* hydroxylated (-111) face of monoclinic-phase HfO2 bearing 2.3 terminal and 2.3 bridging OH groups per square nanometer, C atom (bonded to 3 H and Si) of intact adsorbed SiMeCl3, coverage 0.76 per nm²: r²SCAN on r²SCAN+rVV10 geometries (remark: at best metastable, as a reacted form is lower) Bader effective charge of carbon in the ground state -0.78 e, final-state Bader charge of C, including the core-hole charge -1.43 e, Bader electrons gained by the adsorbate upon core-hole creation (overestimates the charge transfer) 0.13
* H-covered Ru(0001) (θ = 1 ML, fcc sites), C atom (bonded to 3 H and N; one of 3 alike) of intact adsorbed AlH3(NMe3), coverage 0.99 per nm²: r²SCAN on r²SCAN+rVV10 geometries Bader effective charge of carbon in the ground state 0.23 e, highest minus lowest initial-state C 1s core-level shift (CLS) among like atoms 0.25 eV